Computed values

* Cu, (001) film, about 14 Å thick: PBEsol (remark: doubtful) DOS within ~0.2 eV of EF 0.316 states/eV per atom
* monoclinic ordered W₀.₄Mo₀.₆ (space group C2/m), (100)-oriented surface, 6.4 Å slab: PBE DOS within ~0.2 eV of EF 1.004 states/eV per atom
* Mg2Zn (space group C2/m): PBEsol DOS within ~0.2 eV of EF 0.355 states/eV per atom
* pyrite-type PdSe₂, (001)-oriented surface, 9.5 Å slab: PBEsol (remark: doubtful) DOS within ~0.2 eV of EF 0.442 states/eV per atom
* trigonal titanium sulfide TiS₂ (space group P-3m1): LDA (remark: doubtful) DOS within ~0.2 eV of EF 0.206 states/eV per atom
* monoclinic intermetallic Fe₂Ni₃Al₅ (space group C2/m), (010)-oriented surface, 5.9 Å slab: PBEsol (remark: doubtful) DOS within ~0.2 eV of EF 0.860 states/eV per atom
* hcp Pd, (10-10)-oriented surface, 9.4 Å slab: r2SCAN DOS within ~0.2 eV of EF 1.581 states/eV per atom
* full-Heusler TiRu₂Al, (110)-oriented surface, 4.3 Å slab: PBEsol DOS within ~0.2 eV of EF 1.126 states/eV per atom